Calculated properties

Crystal & Space group & Method & Result \\
\hline
MgRh$_{2}$Al & Fm-3m, #225 & LDA & density of states within about 0.4 eV of the Fermi level 0.313 states/eV per atom \\
Ti4Ni2P3 & Amm2 & HSE06 & density of states within about 0.4 eV of the Fermi level 0.368 states/eV per atom \\
PdCu$_{3}$ & P6$_{3}$/mmc, #194 & HSE06 & density of states within about 0.4 eV of the Fermi level 0.237 states/eV per atom \\
Mn$_{3}$FeSi$_{4}$ & R3, #146 & HISS & density of states within about 0.4 eV of the Fermi level 0.249 states/eV per atom; spin polarisation near the Fermi level -26.47 %; largest spin moment on one atom 3.028 μB \\
Co$_{2}$CuPtNi$_{3}$ & P-1, #2 & PBEsol & density of states within about 0.4 eV of the Fermi level 1.181 states/eV per atom; spin polarisation near the Fermi level -58.04 %; largest spin moment on one atom 1.772 μB; energy of mixing from Co2Pt2Ni3 and Co2Cu2Ni3 in the C2/m structure -3.014 meV/atom \\
Ba$_{15}$YAu$_{4}$Ga$_{4}$ & I4mm, #107 & HSE06 & density of states within about 0.4 eV of the Fermi level 0.801 states/eV per atom \\
Pt2In3 & P-3m1 & HISS & density of states within about 0.4 eV of the Fermi level 0.183 states/eV per atom \\
PdSe2 & Pa-3 & SG4 & density of states within about 0.4 eV of the Fermi level 0.561 states/eV per atom \\